Computed values

Formula  System  Functional  Remark  Effective coordination number in cation layer 7 (counted from the face with the higher vacuum level)  Effective coordination number in cation layer 8 (counted from the face with the higher vacuum level)
freestanding (011)-oriented monoclinic Hf0.5Zr0.5O2 (P21/c) thin film with a thickness of 8 cation layers  Hf and Zr in alternate planes, with 3 HF taken up on each face per 38 Å² cell  r2SCAN+rVV10  not checked against measurements; sensitive to the arrangement of H  6.5  6.5